Computed values

When K2GeTeO6 [R3, no. 146] is calculated with HSE06, the theoretical band gap is 4.9 eV.
We ran HSE06+D3 on AgIn3As2Te2 [C2, no. 5] and found that its theoretical band gap is 0.7 eV.